| Compound | Case | Method | Remark | Result |
|---|---|---|---|---|
| polar orthorhombic (Pca21) Hf0.5Zr0.5O2 with Ca on 3.12% of the cation sites and compensating vacancies on 1.56% of the O sites | (111) film at +3% biaxial strain, one quasi-random Zr16Hf15CaO63 cell | r2SCAN+rVV10 | - | average Born effective charge of Ca 2.52 e; average Born effective charge of Hf 5.21 e; average Born effective charge of Zr 5.30 e; average Born effective charge of O -2.63 e |
| elementary step cyclo[C(CC)CHCHC(CH)CHCH]* + O* -> cyclo[C(C)CHCHC(CC)CHCH]* + OH* on the Ru(0001) surface | - | RPBE//rev-vdW-DF2 | - | reaction barrier referenced to the separately adsorbed reactants 1.51 eV |
| bare TiN(100) compared with a-Si3N4 terminated by 4.3 NH2 and 4.3 NH groups per nm² | initial uptake of tricarbonyl(trimethylenemethane)ruthenium after the inhibitor butylamine (100 Pa; a full layer wherever it stays), precursor at 10 Pa | transition-state theory on optB88-vdW//r2SCAN+rVV10 (no better than guessing on published processes) | r2SCAN+rVV10 missed its lab check on sticking probabilities; first steps on ideal surfaces, not a film's selectivity; one patch of a glass that a learned potential made; the limits are for a further step that takes 1 s or no time; the slab has a lower form; this approach missed its lab check on selectivity; uptake on Si3N4 is rough; uptake on TiN(100) may be too low | lower limit of log10 of the uptake rate on TiN(100) over that on Si3N4 at 350 °C -28.8; upper end of the estimated range of log10 of the TiN(100)-to-Si3N4 uptake rate ratio at 350 °C -24.4 |
| near-interfacial H_i defect in an a-Al2O3/a-InGa3Zn2O8 stack | 2.6 Å into the amorphous Al2O3 from interface 1, bonded to 1 O at charge +1, bonded to 1 Al at charge -1 | HSE06 hybrid DFT | one site in one model | total spin moment in charge state 0 1 Bohr magnetons; closest-neighbor bond length of the H atom, to Al, charge state 0 1.814 angstrom; IAO partial charge on H (charge state 0) 0.06 e; Hirshfeld spin moment of the H atom carrying the most spin, charge state 0 0.32 Bohr magnetons |